With RPBE ΔSCF on r2SCAN+rVV10 geometries, we obtain for a surface Ta atom (bonded to 3 N, and to N and F of the adsorbate; 0.3 Å above the adsorbate-free surface's top heavy atom) beside reacted NF3 (split into N (on Ta) and 3 × F (on Ta)) on bare cubic TaN(100), distorted (coverage 0.65 per nm²) (remark: its lab check passed, but had no case like this; the thin slab distorts; the surface is metastable, as it has a lower form; the slab is probably too thin, so it may be 0.4 eV off; its calibration, in a metal, may not carry over; other products may be lower) a Ta 4f7/2 core-level binding energy relative to EF (calibrated against one experimental peak) of 24.69 eV.
With HSE06 ΔSCF on r2SCAN+rVV10 geometries, we obtain for a Ta atom (in C8H24N4Ta; bonded to 4 N, and to O of the surface) of reacted Ta(NMe2)5 (split into C8H24N4Ta (on O) and C2H6N (on Si)) on dried a-SiO2 slab with a free OH coverage of 1.4 nm⁻² and strained Si exposed at the surface (coverage 0.69 per nm²) (remark: its lab check passed, but had no case like this; one small patch, and a learned potential made the glass; the surface is metastable, as it has a lower form; its calibration, in a metal, may not carry over; other products may be lower; less sure for a transition metal in a compound) a Ta 4f7/2 BE (vs. E_vac of the adsorbate-free surface, one-point calibration to experiment) of 30.17 eV.
Calculations on a surface Ta atom (bonded to H and 10 Ta; level with the adsorbate-free surface's top heavy atom; one of 2 alike) beside reacted MeOH (split into CH3O (on Ta) and H (on Ta)) on pristine tantalum (110) substrate (coverage 0.81 per nm²) with PBEsol ΔSCF on r2SCAN+rVV10 geometries (remark: other products may be lower) yield a Ta 4f7/2 core-level binding energy relative to EF (calibrated against one experimental peak) of 22.01 eV and a Ta 4f7/2 chemical shift referenced to the substrate's own Ta 4f7/2 line of 0.44 eV.